Within transition-state theory on rev-vdW-DF2//r²SCAN+rVV10, the reaction [C4H7O2]* + Ru(tmm)(CO)3 → [C4H7O2]Ru(tmm)(CO)2* + CO (Ru(tmm)(CO)3 = tricarbonyl(trimethylenemethane)ruthenium) at a full inhibitor layer of butanoic acid (bound by nPrCOOH + OH* → C4H7O2* + H2O; 3.4 per nm²), less one molecule per cell, on amorphous SiO2 with 4.1 OH per nm² (1.45 nm² cell, gas at 10 Pa) (remark: not checked against measurements; an unconfirmed saddle; one patch of a glass that a learned potential made; the slab has a lower form; with estimated vibrations) is found to have a log10[k(250 °C)/s⁻¹] for the adsorbed precursor state reacting of -3.7.